Simulation summary

[LDA] Co₄IrTi (F4̄3m): magnetic moment per atom = 1.0 μB/atom